beta-Si3N4, substitutional phosphorus impurity at the silicon site next to a substitutional phosphorus impurity at the silicon site, charge state 0, Cs symmetry by HSE06 at r2SCAN's lattice → bond length P-N (the shortest at the defect) 1.540 Å